Calculations on AmCuFrS3 (Cmcm, #63) with r2SCAN+rVV10 yield a Fermi-level density of states of 0.41 per eV per atom.
With r²SCAN, we obtain for Ir3Pr2Ge5 (Ibam, #72) a Fermi-level density of states of 0.35 per eV per atom.
With r²SCAN, we obtain for InZr4AsN2 (P-6m2, #187) a Fermi-level density of states of 0.37 per eV per atom.
Calculations on InNiCoZr (F-43m, #216) with r²SCAN yield a Fermi-level density of states of 0.21 per eV per atom.
Calculations on Tm4Mn4Sn7 (I4/mmm) with r²SCAN yield a Fermi-level density of states of 0.31 per eV per atom.
Calculations on PtZr5 (Cmmm, #65) with r²SCAN yield a Fermi-level density of states of 0.86 per eV per atom.
With r2SCAN+rVV10, we obtain for BiSn2CoLa (P4/mmm, #123) a Fermi-level density of states of 0.58 per eV per atom.
Calculations on Pd4BiSe (Imma) with r²SCAN yield a Fermi-level density of states of 0.38 per eV per atom.
With r²SCAN, we obtain for LaRh4B (P6/mmm) a Fermi-level density of states of 0.99 per eV per atom.
Calculations on AlZnTi4O2 (P-6m2, #187) with r²SCAN yield a Fermi-level density of states of 0.36 per eV per atom.
With r²SCAN, we obtain for Ta3CaBa4O12 (Im-3m, #229) a Fermi-level density of states of 0.27 per eV per atom.
With r²SCAN, we obtain for La5CO4 (I4/m, #87) a Fermi-level density of states of 0.36 per eV per atom.
With r²SCAN, we obtain for Hf4PtGa3 (Pmm2) a Fermi-level density of states of 0.50 per eV per atom.
With r²SCAN, we obtain for SnZnMg2Sr (I4mm, #107) a Fermi-level density of states of 0.34 per eV per atom.
Calculations on CuPtPdRh (P4mm, #99) with r²SCAN yield a Fermi-level density of states of 0.60 per eV per atom.
With r²SCAN, we obtain for SnPd8Ge2 (Immm, #71) a Fermi-level density of states of 0.28 per eV per atom.
Calculations on Cu2LaSbAs (P4/nmm, #129) with r²SCAN yield a Fermi-level density of states of 0.20 per eV per atom.
Calculations on Mo6InSe4S4 (P1, #1) with r²SCAN yield a Fermi-level density of states of 0.50 per eV per atom.
With r²SCAN, we obtain for Rh3Mg2Ge (P-3m1, #164) a Fermi-level density of states of 0.22 per eV per atom.
Calculations on Mn2MgCsI8 (R-3, #148) with r2SCAN+U+rVV10 yield a Fermi-level density of states of 0.61 per eV per atom.
With r²SCAN, we obtain for AlTi5Te2 (I4/mcm, #140) a Fermi-level density of states of 0.86 per eV per atom.
Calculations on Ta3Pt (Pm-3n) with r²SCAN yield a Fermi-level density of states of 1.23 per eV per atom.
Calculations on Ti4PN3 (P63/mmc) with r²SCAN yield a Fermi-level density of states of 0.28 per eV per atom.
With r²SCAN, we obtain for Ni3SiP (Pmc2_1, #26) a Fermi-level density of states of 0.39 per eV per atom.
Calculations on LaNiAs2 (P4/nmm) with r²SCAN yield a Fermi-level density of states of 0.83 per eV per atom.
Calculations on GaCu2Pt3 (Cmmm, #65) with r²SCAN yield a Fermi-level density of states of 0.31 per eV per atom.
With r2SCAN+rVV10, we obtain for Bi4Ba3Li4 (Immm, #71) a Fermi-level density of states of 0.14 per eV per atom.
With r²SCAN, we obtain for CuSc3 (Pnma, #62) a Fermi-level density of states of 0.38 per eV per atom.
Calculations on YScRuO6 (P-31c) with r²SCAN yield a Fermi-level density of states of 0.38 per eV per atom.
Calculations on LaMgSn6 (P4/mmm) with r²SCAN yield a Fermi-level density of states of 0.49 per eV per atom.
With r²SCAN, we obtain for LaAgAu (P-6m2) a Fermi-level density of states of 0.73 per eV per atom.
With r²SCAN, we obtain for Co2Sc3Si3 (Cmcm, #63) a Fermi-level density of states of 0.40 per eV per atom.